Calculated properties

According to DFT (PBEsol), a neutral Mg vacancy (12-fold site) in CaMg8Al4 [C2/m] (26-atom cell) has a density of electronic states g(E) within roughly 0.4 eV on either side of the Fermi level of 0.423 states/eV per atom.
At the hybrid DFT (HSE06) level, a Ga_Hf[0] center in Sc2HfGa5 [I4mm, no. 107] (calculated in a cell of 64 atoms) shows a density of electronic states g(E) within roughly 0.4 eV on either side of the Fermi level of 0.356 states/eV per atom.
According to DFT (PBEsol), a Ge_Al center (9-fold site) in La3NiAl5 [P31m, no. 157] (1/15 substitution) has a density of electronic states g(E) within roughly 0.4 eV on either side of the Fermi level of 0.667 states/eV per atom.
According to mBEEF, a N_i[0] center in Mg4ZrNb3N8 [R-3m, no. 166] (calculated in a cell of 32 atoms) has a density of electronic states g(E) within roughly 0.4 eV on either side of the Fermi level of 0.257 states/eV per atom.